Computed values

Within r2SCAN, InThMo2N5 [Pm, monoclinic] is found to have an enthalpy of formation of -0.73 eV per atom.

Within r2SCAN+rVV10, Bi2Cu2O5 [Pbcn, orthorhombic] is found to have an enthalpy of formation of -1.08 eV per atom.

Within r2SCAN, TiW3N4 [Pm-3m] is found to have an enthalpy of formation of -0.28 eV per atom.

Within HSE06, PbBe(CO3)2 [C2, monoclinic] is found to have an enthalpy of formation of -1.71 eV per atom.

Ba3O2(O2) [I4/mmm, tetragonal] was studied in r2SCAN, where its enthalpy of formation equals -2.46 eV per atom.

Within PBEsol, Ni3Pd5Ag [I4mm, tetragonal] is found to have an enthalpy of formation of 0.02 eV per atom.

Within r2SCAN+U+rVV10, Ba8CaCdSc2Ru2Mo2O24 [Pmm2, orthorhombic] is found to have an enthalpy of formation of -2.80 eV per atom.

Ti7Ge [Fm-3m] was studied in r2SCAN, where its enthalpy of formation equals -0.13 eV per atom.

MgNiZrO4 [P1, triclinic] was studied in r2SCAN+U, where its enthalpy of formation equals -2.78 eV per atom.

Sc3Se3S [P-1, triclinic] was studied in r2SCAN+rVV10, where its enthalpy of formation equals -2.03 eV per atom.

Mn2AuAl [F-43m] was studied in r2SCAN, where its enthalpy of formation equals -0.28 eV per atom.

Within r2SCAN+rVV10, RbPbCl3 [P6_3/mmc, hexagonal] is found to have an enthalpy of formation of -1.67 eV per atom.

Within r2SCAN+rVV10, MnVSe3F [R-3m] is found to have an enthalpy of formation of -1.29 eV per atom.

Within r2SCAN, Sr3Al5P [Amm2, orthorhombic] is found to have an enthalpy of formation of -0.48 eV per atom.

GeSi2P4 [P-42m, tetragonal] was studied in r2SCAN+rVV10, where its enthalpy of formation equals -0.09 eV per atom.

ThFeCH [Pmmm, orthorhombic] was studied in r2SCAN, where its enthalpy of formation equals -0.29 eV per atom.

WO2 [P4_2/mnm, tetragonal] was studied in r2SCAN+U, where its enthalpy of formation equals -1.99 eV per atom. Measurements on WO2 (P21/c) find a formation enthalpy of -570 kJ/mol (298 K).

zinc-blende GeSi [F-43m] (no spin) was studied in r2SCAN, where its enthalpy of formation equals 0.01 eV per atom.

Within r2SCAN, Hf2VAu [R-3m, rhombohedral] is found to have an enthalpy of formation of -0.27 eV per atom.

Ge2Se3 [P-31m, trigonal] (NSP calculation) was studied in r2SCAN+rVV10, where its enthalpy of formation equals -0.27 eV per atom.

CaIr2O5 [Cmcm, orthorhombic] was studied in r2SCAN, where its enthalpy of formation equals -1.42 eV per atom.

SrCa4Si2 [Cm, monoclinic] was studied in r2SCAN, where its enthalpy of formation equals -0.45 eV per atom.

Within r2SCAN+rVV10, ordered Ge0.5Si0.5Se2 [I-4c2, tetragonal] is found to have an enthalpy of formation of -0.40 eV per atom.

Within r2SCAN, Mg3Bi2 [R-3, rhombohedral] is found to have an enthalpy of formation of -0.29 eV per atom. Measurements on Mg3Bi2 (La2O3 type (D5_2), P-3m1) find a formation enthalpy of -155 kJ/mol (298 K).